First-principles data

crystal, system, theory, remark, effective Hubbard correlation energy U of the defect at charge +1 [eV]
regular O atom (as a self-trapping site) near the interface of amorphous HfO2 on amorphous InGaZn4O7, "3-coordinated site (all Hf) in amorphous HfO₂, 3.6 Å away from interface 2", HISS, one site in one model; not converged with the cell's size; the same calculation in HSE06 missed its lab check, 0.19
missing oxygen atom near the interface of o-HfO₂(100) on a-Al₂O₃, "mixed Al/Hf coordination (2 Al, 1 Hf), 1.0 Å inside a-Al₂O₃ from interface 2", r²SCAN, one site in one model; a lower structure may be missing; the same calculation in HSE06 missed its lab check, 0.46